Within TASK on r²SCAN geometries, diamond-structure Si (Fd-3m) in which In replaces 0.463% of the atoms (N_In = 2.3×10²⁰ cm⁻³) (periodic charge-neutral doping, pristine r2SCAN lattice constants, SOC not included) (remark: not checked against measurements) is found to have a free-hole-to-acceptor ratio p/NA of 1.
Ge (Fd-3m) doped with 0.781 at.% substitutional Tl (3.4×10²⁰ cm⁻³) (periodically doped with neutral impurities, r2SCAN cell parameters from before doping, excluding SOC, CB edge read at the L point) was studied in LAK on r²SCAN geometries (remark: not checked against measurements), where its free-hole-to-acceptor ratio p/NA equals 1.
GaN (space group P63mc) doped with 2.7×10²¹ cm⁻³ Mg (6.25% of the Ga sublattice) (periodic charge-neutral doping, pristine r2SCAN lattice constants, SOC not included) was studied in DFT-r2SCAN (remark: not checked against measurements), where its free-hole-to-acceptor ratio p/NA equals 1.
Within TASK on r²SCAN+rVV10 geometries, 2H-WS2 (P63/mmc) with Nb on 2% of the W sites (3.7×10²⁰ cm⁻³) (bulk layered crystal, periodic array of neutral dopants, at the undoped r2SCAN+rVV10 lattice, no spin-orbit coupling) (remark: not checked against measurements) is found to have a free-hole-to-acceptor ratio p/NA of 1.
Within TASK on r²SCAN geometries, crystalline GaAs (F-43m) containing 6.25 C_As impurities per hundred As sites (1.4×10²¹ cm⁻³) (periodic charge-neutral doping, pristine r2SCAN lattice constants, SOC not included) (remark: not checked against measurements) is found to have a free-hole-to-acceptor ratio p/NA of 1.
boron-doped SiGe (F-43m) with a dopant concentration of 2.2×10²⁰ atoms/cm³ (0.926% of the silicon replaced) (ordered alloy supercell, periodic charge-neutral doping, pristine r2SCAN lattice constants, SOC not included) was studied in TASK on r²SCAN geometries (remark: not checked against measurements), where its free-hole-to-acceptor ratio p/NA equals 1.
2H-phase WS2 (P63/mmc) with 6.25% substitution of P for S (dopant density 2.3×10²¹ cm⁻³) (bulk layered compound, periodic impurities in the neutral charge state, lattice vectors from r2SCAN+rVV10 before doping, SOC off) was studied in r²SCAN on r²SCAN+rVV10 geometries (remark: not checked against measurements), where its free-hole-to-acceptor ratio p/NA equals 1.
silicon-doped GaAs (F-43m) with a dopant concentration of 8.1×10²⁰ atoms/cm³ (3.7% of the arsenic replaced) (periodic charge-neutral doping, pristine r2SCAN lattice constants, SOC not included) was studied in DFT-r2SCAN (remark: not checked against measurements), where its free-hole-to-acceptor ratio p/NA equals 1.
Within HSE06 on r²SCAN geometries, crystalline SiGe (F-43m) containing 6.25 Tl_Ge impurities per hundred Ge sites (1.5×10²¹ cm⁻³) (ordered alloy supercell, periodic charge-neutral doping, pristine r2SCAN lattice constants, SOC not included) (remark: not checked against measurements) is found to have a free-hole-to-acceptor ratio p/NA of 1 and a calculated undoped host band gap of 1.091 eV.
Nb-substituted 2H-MoS2 (P63/mmc, 4.17% of Mo replaced, N_Nb = 7.7×10²⁰ cm⁻³) (bulk layered compound, periodic impurities in the neutral charge state, lattice vectors from r2SCAN+rVV10 before doping, SOC off) was studied in r²SCAN on r²SCAN+rVV10 geometries (remark: not checked against measurements), where its free-hole-to-acceptor ratio p/NA equals 1.
GaN (P63mc) with Cd on 2.08% of the Ga sites (9.2×10²⁰ cm⁻³) (periodic array of neutral dopants, at the undoped r2SCAN lattice, no spin-orbit coupling) was studied in TASK on r²SCAN geometries (remark: not checked against measurements), where its free-hole-to-acceptor ratio p/NA equals 1.
Within LAK on r²SCAN geometries, crystalline GaAs (F-43m) containing 6.25 Be_Ga impurities per hundred Ga sites (1.4×10²¹ cm⁻³) (periodic charge-neutral doping, pristine r2SCAN lattice constants, SOC not included) (remark: not checked against measurements) is found to have a free-hole-to-acceptor ratio p/NA of 1.
1.3×10²¹ cm⁻³ Ga-doped SiC (polytype 4H, P63mc, Si-site dopant fraction 2.78%) (neutral dopant in a periodic supercell, hexagonal site with 4 C neighbors, undoped r2SCAN lattice parameters, 3m site symmetry, without SOC) was studied in LAK on r²SCAN geometries (remark: not checked against measurements; another form is close in energy, and other methods may prefer it), where its free-hole-to-acceptor ratio p/NA equals 1.
Within DFT-r2SCAN, 4H-SiC (space group P6₃mc) with 1.56% of the Si atoms replaced by B (7.6×10²⁰ cm⁻³) (neutral dopant in a periodic supercell, hexagonal site with 4 C neighbors, undoped r2SCAN lattice parameters, 3m site symmetry, without SOC) (remark: not checked against measurements; another form is close in energy, and other methods may prefer it) is found to have a free-hole-to-acceptor ratio p/NA of 1.
Ge (Fd-3m) with Ga on 1.85% of the Ge sites (8.1×10²⁰ cm⁻³) (periodic array of neutral dopants, at the undoped r2SCAN lattice, no spin-orbit coupling, conduction band edge taken at L) was studied in DFT-r2SCAN (remark: not checked against measurements), where its free-hole-to-acceptor ratio p/NA equals 1.
In-doped Si3Ge (P-4m2, 2.08% of Ge sites substituted, 2.5×10²⁰ cm⁻³) (ordered alloy supercell, periodic charge-neutral doping, pristine r2SCAN lattice constants, SOC not included) was studied in TASK on r²SCAN geometries (remark: not checked against measurements), where its free-hole-to-acceptor ratio p/NA equals 1.
V-substituted 2H-WSe2 (P63/mmc, 3.12% of W replaced, N_V = 5.0×10²⁰ cm⁻³) (bulk layered compound, periodic impurities in the neutral charge state, lattice vectors from r2SCAN+rVV10 before doping, SOC off) was studied in LAK on r²SCAN+rVV10 geometries (remark: not checked against measurements), where its free-hole-to-acceptor ratio p/NA equals 1.
Within LAK on r²SCAN+rVV10 geometries, 2H-phase MoS2 (P63/mmc) with 6.25% substitution of P for S (dopant density 2.3×10²¹ cm⁻³) (bulk layered compound, periodic impurities in the neutral charge state, lattice vectors from r2SCAN+rVV10 before doping, SOC off) (remark: not checked against measurements) is found to have a free-hole-to-acceptor ratio p/NA of 1.
Within TASK on r²SCAN geometries, aluminum-doped SiGe (F-43m) with a dopant concentration of 7.3×10²⁰ atoms/cm³ (3.12% of the silicon replaced) (ordered alloy supercell, periodic charge-neutral doping, pristine r2SCAN lattice constants, SOC not included) (remark: not checked against measurements) is found to have a free-hole-to-acceptor ratio p/NA of 1.
Within r²SCAN on r²SCAN+rVV10 geometries, P-substituted 2H-WS2 (P63/mmc, 1% of S replaced, N_P = 3.7×10²⁰ cm⁻³) (bulk layered compound, periodic impurities in the neutral charge state, lattice vectors from r2SCAN+rVV10 before doping, SOC off) (remark: not checked against measurements) is found to have a free-hole-to-acceptor ratio p/NA of 1.
SiC (polytype 3C, space group F-43m, dopant B, Si-site dopant occupancy 3.7%, concentration 1.8×10²¹ cm⁻³) (periodic charge-neutral doping, pristine r2SCAN lattice constants, SOC not included) was studied in TASK on r²SCAN geometries (remark: not checked against measurements), where its free-hole-to-acceptor ratio p/NA equals 1.
Within TASK on r²SCAN+rVV10 geometries, 2H-MoS2 (P63/mmc) with Ta on 2% of the Mo sites (3.7×10²⁰ cm⁻³) (bulk layered crystal, periodic array of neutral dopants, at the undoped r2SCAN+rVV10 lattice, no spin-orbit coupling) (remark: not checked against measurements) is found to have a free-hole-to-acceptor ratio p/NA of 1.
Within LAK on r²SCAN+rVV10 geometries, 2H-WS2 (P63/mmc) with Ta on 2% of the W sites (3.7×10²⁰ cm⁻³) (bulk layered crystal, periodic array of neutral dopants, at the undoped r2SCAN+rVV10 lattice, no spin-orbit coupling) (remark: not checked against measurements) is found to have a free-hole-to-acceptor ratio p/NA of 1.
diamond-structure Si (Fd-3m) in which Ga replaces 1.56% of the atoms (N_Ga = 7.7×10²⁰ cm⁻³) (periodic charge-neutral doping, pristine r2SCAN lattice constants, SOC not included) was studied in HSE06 on r²SCAN geometries (remark: not checked against measurements), where its free-hole-to-acceptor ratio p/NA equals 1 and its calculated undoped host band gap equals 1.142 eV.
gallium-doped SiGe (F-43m) with a dopant concentration of 7.3×10²⁰ atoms/cm³ (3.12% of the silicon replaced) (ordered alloy supercell, periodic charge-neutral doping, pristine r2SCAN lattice constants, SOC not included) was studied in HSE06 on r²SCAN geometries (remark: not checked against measurements), where its free-hole-to-acceptor ratio p/NA equals 1 and its calculated undoped host band gap equals 1.091 eV.
crystalline InAs (F-43m) containing 6.25 Cd_In impurities per hundred In sites (1.1×10²¹ cm⁻³) (neutral dopants in a periodic supercell, lattice constants fixed at the undoped r2SCAN+rVV10 values, without SOC) was studied in DFT-r2SCAN (remark: not checked against measurements), where its free-hole-to-acceptor ratio p/NA equals 1.
Within DFT-r2SCAN, GaN (P63mc) with Zn on 1.39% of the Ga sites (6.1×10²⁰ cm⁻³) (periodic array of neutral dopants, at the undoped r2SCAN lattice, no spin-orbit coupling) (remark: not checked against measurements) is found to have a free-hole-to-acceptor ratio p/NA of 1.
Zn-doped GaN (P63mc, 2.08% of Ga sites substituted, 9.2×10²⁰ cm⁻³) (periodic charge-neutral doping, pristine r2SCAN lattice constants, SOC not included) was studied in HSE06 on r²SCAN geometries (remark: not checked against measurements), where its free-hole-to-acceptor ratio p/NA equals 1 and its calculated undoped host band gap equals 3.197 eV.
Within LAK on r²SCAN+rVV10 geometries, Nb-substituted 2H-WSe2 (P63/mmc, 2% of W replaced, N_Nb = 3.2×10²⁰ cm⁻³) (bulk layered compound, periodic impurities in the neutral charge state, lattice vectors from r2SCAN+rVV10 before doping, SOC off) (remark: not checked against measurements) is found to have a free-hole-to-acceptor ratio p/NA of 1.
zinc-blende SiC (3C, F-43m) containing 4.5×10²⁰ Ga atoms/cm³ in place of 0.926% of the Si atoms (periodic charge-neutral doping, pristine r2SCAN lattice constants, SOC not included) was studied in TASK on r²SCAN geometries (remark: not checked against measurements), where its free-hole-to-acceptor ratio p/NA equals 1.
Within HSE06 on r²SCAN geometries, silicon-doped InP (F-43m) with a dopant concentration of 7.3×10²⁰ atoms/cm³ (3.7% of the phosphorus replaced) (neutral dopants in a periodic supercell, lattice constants fixed at the undoped r2SCAN+rVV10 values, without SOC) (remark: not checked against measurements) is found to have a free-hole-to-acceptor ratio p/NA of 1 and a calculated undoped host band gap of 1.401 eV.
Within LAK on r²SCAN geometries, magnesium-doped InAs (F-43m) with a dopant concentration of 5.6×10²⁰ atoms/cm³ (3.12% of the indium replaced) (neutral dopants in a periodic supercell, lattice constants fixed at the undoped r2SCAN+rVV10 values, without SOC) (remark: not checked against measurements) is found to have a free-hole-to-acceptor ratio p/NA of 1.